First-principles data

Mo(C₆H₆)(CO)₃ on the (110) surface of molybdenum precovered with 9.1 oxygen atoms per nm², lateral cell area: 1.75 nm² by rev-vdW-DF2 (remark: this method missed its lab check on clean surfaces) → adsorption energy (negative if bound) -4.48 eV
PdSi (Pnma), unsupported Ø 0.73 nm nanowire with [100] axial orientation, made, 16-atom Pd₈Si₈ repeat unit by PBEsol on rescaled r²SCAN geometries (remark: partly reconstructed from the ideal cut) → density of states at the Fermi level 0.538 states/(eV atom)